## cryolite-type sodium aluminum hexahydride, (10-2) surface plane
r2SCAN meta-GGA results
surface energy: 0.5 J/m2

## SrCaS2 (P4/mmm), (001) surface
r2SCAN meta-GGA results
surface energy: 0.5 J/m2

## La6TaO12 (R-3), (0001) surface plane
r2SCAN meta-GGA results
surface energy: 0.7 J/m2

## NaBeAsO4 (I-4), (112) surface plane
r2SCAN meta-GGA results
surface energy: 0.9 J/m2

## KBaPS4 (Pnma), (010) surface
r2SCAN meta-GGA results
surface energy: 0.3 J/m2

## Al2BiSb (I-42d), (211) surface
r2SCAN+rVV10 results
surface energy: 0.7 J/m2

## GdZnAlGe2 (P3m1), (10-13) surface plane
r2SCAN meta-GGA results
surface energy: 1.0 J/m2

## ZnTi4N3 (P6_3/mmc), (0001) surface plane
r2SCAN meta-GGA results
surface energy: 1.9 J/m2

## CoGa3 (P4_2/mnm), (001) surface plane, spin-unpolarized
r2SCAN meta-GGA results
surface energy: 1.2 J/m2

## scandium aluminate perovskite, (120) surface plane
r2SCAN meta-GGA results
surface energy: 1.9 J/m2

## YAu3Ga2 (Pnma), (011) surface plane
r2SCAN meta-GGA results
surface energy: 1.0 J/m2

## Fe3Ni2 (P4/mmm), (105) surface plane
r2SCAN meta-GGA results
surface energy: 2.4 J/m2

## pyrite-type copper disulfide, (100) surface plane
r2SCAN meta-GGA results
surface energy: 0.3 J/m2

## LuFeO3 (P63cm), (10-10) surface
r2SCAN meta-GGA results
surface energy: 1.2 J/m2

## Nd2Th3 (R-3m), (0001) surface plane
r2SCAN meta-GGA results
surface energy: 0.8 J/m2

## Nb4CoSi (P4/mcc), (112) surface plane, spin-unpolarized
DFT (PBEsol) results
surface energy: 2.7 J/m2